According to r2SCAN, substitutional silicon on the gallium site adjacent to substitutional copper on the gallium site in cubic gallium(III) arsenide (q = -1) (remark: such values missed their lab check; one k-point can split like atoms by about 0.3 eV) has a defect-induced change in the 3d binding energy of one arsenic atom 1.3 Å from the center of the defect (initial-state model, relative to the perfect crystal) of -0.32 eV, an As 3d BE(defective) − BE(pristine), initial state only, 2-atom mean for the lower-valued of 2 kinds of site at 3.1 Å from the defect centre of -0.71 eV, an As 3d BE(defective) − BE(pristine), initial state only, 2-atom mean for the higher-valued of 2 kinds of site at 3.1 Å from the defect centre of 0.14 eV, a defect-induced change in the 3d binding energy of one arsenic atom 4.1 Å from the center of the defect (initial-state model, relative to the perfect crystal) of -0.70 eV and a defect-induced change in the 3d binding energy of one arsenic atom 4.2 Å from the center of the defect (initial-state model, relative to the perfect crystal) of 0.18 eV.